Calculated properties

H3 S2 Tl1 [P-1, no. 2]; r2SCAN+rVV10; K_0 10 GPa
Cs3KNp2Se6 (cesium potassium neptunium selenide) [C2/m, no. 12]; r2SCAN+rVV10; E_f -1.60 eV atom⁻¹
Zr3Mn2Ag [P4/mmm]; r2SCAN meta-GGA; average spin moment per Mn atom including induced moments 2.43 μB
Tm-124 (Ba2TmCu4O8); r2SCAN meta-GGA (remark: metallic, and in good metals electrons carry most of the heat); ratio of bulk modulus to shear modulus 2.33; speed of longitudinal sound waves 5.21 km s⁻¹; transverse sound velocity 2.72 km s⁻¹; v_m 3.05 km s⁻¹; Debye temperature 383 K; minimum lattice contribution to the thermal conductivity 1.1 W/mK